Crystal, Space group, Method, Remark, Relative total energy (Pna21 phase taken as zero) [meV per atom]
magnesium silicon diphosphide, R-3m, revTPSS, doubtful: it includes the strain energy of another functional's geometry, 170.5
magnesium silicon nitride, R-3m, SevenNet-0 (machine-learned potential), -, 277.3